Computed values

Crystal & Space group & Case & Theory & Remark & Result \\
\hline
the reaction RuCp2* + H* → Ru(Cp)* + CpH* on Ru(0001) & - & - & r²SCAN+rVV10//rev-vdW-DF2 & this method puts whole depositions too far uphill & ΔE$_r$ (each adsorbed species calculated separately) -1.69 eV \\
bare Mo(110) & - & reaction [CH2O]* + Mo(cht)(CO)3 → [CH2O]Mo(cht)(CO)2* + CO (Mo(cht)(CO)3 = tricarbonyl(cycloheptatriene)molybdenum) at a full inhibitor layer of trimethoxy(propyl)silane (bound by Si(nPr)(OMe)3 → SiC5H13O2* + CH2O* + ½ H2; 2.0 per nm²), 1.54 nm² cell & rev-vdW-DF2//r²SCAN+rVV10 & not checked against measurements; a spectator ligand has slipped on or left its metal & final-state energy with products adsorbed, relative to reactants at infinite separation 1.48 eV; ΔE, separated reactants → separated products 2.67 eV \\
adsorbate-free Cu(111) surface & - & ordered monolayer of the carboxylic acid C12H22O2 (R-COOH → RCOO* + ½ H2, R = undec-10-enyl), molecules packed at 5.21 per nm², 2 to a cell & optB88-vdW on rev-vdW-DF2 geometries & not checked against measurements; noisy by about 0.05 eV & bare-substrate work function 5.09 eV \\
SiMe3(NHSiMe3) adsorbed on Si(100)-(2×1), with one Cl on each dimer atom & - & 0.85 intact molecules per nm² & HSE06-D3//r²SCAN+rVV10 & not checked against measurements & adsorption energy (negative if bound) -0.56 eV \\
TiCl$_4$ on InP(100) (2×2) with P dimers each bearing a single H & - & 0.72 intact molecules per nm² & r²SCAN+rVV10 & - & d$_{min}$(Ti_ads-P_surf) 2.52 angstrom; largest adsorption-induced change in Ti-Cl bond length 0.186 angstrom \\
non-crystalline In–Ga–Zn oxide with [In]:[Ga]:[Zn] = 2:3:1 & - & Ga atom (bonded to 4 O at 1.79 to 1.90 Å), defect-free, melt-quenched sample 2 & r²SCAN with semicore states & such values missed their lab check; a learned potential made the glass & ⁷¹Ga quadrupole coupling constant (C_Q) 25.2 MHz \\
4H-SiC(0001), with one H on each top Si atom, after adsorbing 6.1 O per nm² & - & reaction H2O(g) → O(surface) + H2(g), 0.98 nm² surface cell & r²SCAN+rVV10 & this method missed its lab check on metals; a rebuilt layer, which a real surface needn't reach; on the hexagonally stacked one of this polytype's two terraces; this coverage is unstable against its neighbours, or a lower structure was missed & mean ΔE$_{rxn}$ from zero up to this coverage -1.38 eV \\
Ir & Fm$\bar{3}$m & freestanding 1.09 nm (110) film, slab of 8 atomic layers, ordered N adlayer (9.5 atoms/nm²) on the top surface, 300 K, transport along [001] & PBEsol + non-self-consistent spin-orbit coupling on rescaled r²SCAN geometries & not checked against measurements & G$_{ball}$/W (ΔE$_F$ = -0.2 eV) 11.9 G₀/nm; G$_{ball}$/W (ΔE$_F$ = -0.1 eV) 11.5 G₀/nm; G$_{ball}$/W (ΔE$_F$ = +0.1 eV) 10.8 G₀/nm; G$_{ball}$/W (ΔE$_F$ = +0.2 eV) 11.2 G₀/nm \\
F on O's site in amorphous In-Ga-Zn oxide (In:Ga:Zn = 2:1:2) & - & at an O site originally bonded to Ga at 1.80 Å, Zn at 1.96 Å, In at 2.10 Å & DFT-r2SCAN & a learned potential made the glass; not checked against measurements; one site in one model; in a larger cell the conduction band may take its electrons & charge-state transition level (+/-) under the CBM -0.98 eV \\
gas-phase dissociative electron attachment e⁻ + TaCl3(NMe2) → TaCl3⁻ + NMe2 & - & - & ωB97M-V//ωB97X-D3(BJ) & not checked against measurements; a ground state's spin is unsure & thermochemical threshold at 0 K 2.43 eV \\
the reaction B2* → 2 B* on Si-terminated C54-TiSi2(111) & - & - & rev-vdW-DF2 & the saddle has no imaginary mode on a rigid slab; the surface itself rearranges; the barrier may be too low, as DFT didn't follow the whole path & TS bond distance of the cleaving B–B bond 2.61 angstrom; net charge on the adsorbate at the saddle point (Bader partitioning) -3.17 e; ΔZPE‡ (forward) -0.04 eV \\
an extra Zn atom in amorphous MgAl2O4 & - & charge +2, mean over cells & r²SCAN+rVV10 on r²SCAN geometries & not checked against measurements; a learned potential made the glass; a lower path may be missing & overall barrier to travel 10 Å from the most stable position 2.01 eV \\
amorphous gallium-zinc oxide (1:5 Ga:Zn) & - & Zn atom (neighbours O at 1.91, 1.92 and 1.97 Å; nearest metal Ga at 2.76 Å; 1.77 Å from the defect) at an O vacancy (charge +1; the missing O was bonded to 2 Ga and 1 Zn; nearest metals Ga at 1.6 Å, Zn at 1.8 Å, Ga at 2.1 Å, Zn at 3.4 Å and Zn at 3.4 Å) & LAK on r²SCAN geometries & a learned potential made the glass; this form is never the stable one in HSE06 & integrated s spin density within the atom's PAW sphere 0.011 electrons; α minus β p-electron population in the atom's PAW sphere 0.039 electrons; on-site d spin population (PAW sphere) 0.028 electrons \\
the gas-phase dissociative ionization e⁻ + MoCpMe2 → MoMe2 + Cp⁺ + 2 e⁻ & - & - & B2GP-PLYP-D3(BJ)//ωB97X-D3(BJ) & not checked against measurements; a ground state's spin is unsure & thermochemical threshold at 0 K 11.64 eV \\
alpha-quartz O$_2$Si & P3$_2$21 & complex of Mg at the Si position and Ge at the Si position, charge state -2 & DFT-r2SCAN & - & Bader charge of one O atom 3.1 Å from the defect center (higher value of the 2 types at that distance) -1.49 e; average partial charge from Bader analysis of 2 silicon atoms 3.5 Å away from the defect center 3.24 e; Bader effective charge of an individual O atom at a distance of 3.7 Å from the defect center -1.63 e; Bader effective charge of an individual Si atom at a distance of 3.8 Å from the defect center 3.23 e; Bader effective charge of an individual Si atom at a distance of 3.9 Å from the defect center 3.25 e; Bader effective charge of an individual Si atom at a distance of 4.0 Å from the defect center 3.23 e \\
gaseous C2Cl4 & - & name: tetrachloroethylene & r²SCAN-D4//ωB97X-D3(BJ) & not checked against measurements & VDE of the anion 2.94 eV \\
bare Pnma-NiSi(010) (shortest cell edge along b) & - & C atom (bonded to 3 H and In; one of 2 alike) of intact adsorbed InMe3, adsorbed at an areal density of 0.89/nm² & r²SCAN+rVV10 & the thin slab distorts; the surface is metastable, as it has a lower form; partly dissociated, with a bond stretched by over 18%; at best metastable, as a reacted form is lower & d_C-H 1.09 angstrom; d_C-In 2.16 angstrom; vertical distance above the highest heavy atom of the adsorbate-free surface 3.5 angstrom \\
gaseous TiH(OtBu)3 & - & - & PBE0-D3(BJ) & - & interatomic distance between the central titanium atom and the hydrogen atom of the ligand 1.707 angstrom; interatomic distance between the central titanium atom and the oxygen atom of the ligand 1.773 angstrom; intrinsic atomic orbital (IAO) charge of the central Ti atom 1.33 e; atoms-in-molecules (AIM) charge of the central Ti atom 2.18 e \\
SiH3(NMe2) adsorbed on bare rutile TiO2(110) & - & coverage 0.87 per nm², reacted: its Si on 2 O, rearranged, and in the adsorbate 1 Si-H bond opened and 1 N-H bond formed & HSE06-D3//r²SCAN+rVV10 & not checked against measurements; electrons probably enter the slab's conduction band, so it's sensitive to the cell and method; depends on the slab's thickness; other products may be lower & reactive adsorption energy relative to the gas-phase molecule (negative = exothermic) -1.75 eV \\
an isolated pair of neutral Te and Pb atoms & - & lowest electronic state found, relative to the separate atoms & scalar-relativistic Hartree-Fock & not checked against measurements; lacks spin-orbit coupling, which matters here & interaction energy at a separation of 1.2 Å 159.1 eV; interaction energy at a separation of 1.3 Å 104.6 eV; interaction energy at a separation of 1.4 Å 69.48 eV; interaction energy at a separation of 1.5 Å 46.40 eV; interaction energy at a separation of 1.6 Å 30.88 eV; interaction energy at a separation of 1.8 Å 12.93 eV \\
hydrogenated amorphous silicon carbide (SiC:H) with 42% H (modelled as Si40C44H60) & - & one Kr atom, at one cell's lowest site, centred 2.44 Å from the nearest atom of the undisturbed glass, closest contact Kr to H 2.59 Å & r²SCAN+rVV10 & not checked against measurements; the glass is a bond-switching model & dissolution energy (referenced to the free gas, negative if favorable) -0.08 eV; zero-point energy (ZPE) contribution to the energy of solution 0.01 eV \\
Si$_3$N$_4$(0001) (β phase, NH$_2$: 6.0 nm⁻², NH: 6.0 nm⁻²) & - & surface Si atom (bonded to 3 N, and to F of the adsorbate; 1.5 Å below the adsorbate-free surface's top heavy atom) beside reacted F2 (split into FH2N (with NH2 from the slab, with no bond to the surface) and F (on Si)), adsorbed at an areal density of 0.67/nm² & HSE06 ΔSCF on r²SCAN+rVV10 geometries & its lab check passed, but had no case like this; other products may be lower & Si 2p3/2 core-electron binding energy (CEBE) from the adsorbate-free substrate's vacuum level on a scale anchored to one measured line 105.43 eV; Si 2p3/2 CLS relative to the substrate component 0.75 eV \\
W(110) (bare) versus SiOCH, represented by methylated amorphous SiO$_2$ with 2.8 Si–CH$_3$ and 1.4 OH per nm² & - & initial uptake of tetrakis(dimethylamido)hafnium after the inhibitor acetylacetone (enol) (100 Pa; a layer with a one-molecule gap in each cell wherever it stays), 10 Pa precursor partial pressure & transition-state theory on optB88-vdW//r²SCAN+rVV10 (no better than guessing on published processes) & r2SCAN+rVV10 missed its lab check on sticking probabilities; first steps on ideal surfaces, not a film's selectivity; one patch of a glass that a learned potential made; the slab may have a lower form; this approach missed its lab check on selectivity; uptake on SiOCH may be too high; uptake on W(110) is rough & log10 uptake rate on W(110) minus log10 uptake rate on SiOCH at 150 °C -3.6; log10 uptake rate on W(110) minus log10 uptake rate on SiOCH at 250 °C -4.9; log10 uptake rate on W(110) minus log10 uptake rate on SiOCH at 350 °C -5.8 \\
bare W(110) & - & reaction Mo(NMe2)4 → Mo(NMe2)3* + NMe2* (Mo(NMe2)4 = tetrakis(dimethylamido)molybdenum) at a full inhibitor layer of bis(dimethylamino)dimethylsilane (bound by SiMe2(NMe2)2 → SiC4H12N* + C2H6N*; 1.3 per nm²), less one molecule per cell,, 1.48 nm² cell, gas at 10 Pa & transition-state theory on rev-vdW-DF2//r²SCAN+rVV10 & not checked against measurements; the inhibitors move aside, over an unknown barrier; with estimated vibrations & Arrhenius activation energy of the surface reaction starting from the adsorbed state at 250 °C 0.34 eV; log10 of the surface reaction rate constant relative to the adsorbed state, k in s⁻¹, T = 250 °C 9.8; decadic logarithm of the reverse reaction rate constant, k in s⁻¹, at 250 °C 5.3; log10 of the probability of reaction per gas-surface collision at 250 °C 0.0 \\